DFT results

PBEsol gives TlGeGaF<sub>6</sub> in No. 143 a mass per unit volume of 4.984 g cm⁻³, a mean NN distance of 2.006 Å, a cell parameter a of 5.562 Å and a mean bond length between the Ge site and its 3 nearest neighbours of 2.060 Å.